Calculated properties

C2H5 adsorbed on Ru(0001) precovered with 0.6 cymene per nm², 1.59 nm² cell, cymene: p-cymene by r2SCAN+rVV10//rev-vdW-DF2 (remark: the same calculation in rev-vdW-DF2 missed its lab check on clean surfaces) -> formation energy (against CH4(g) and H2(g)) 0.82 eV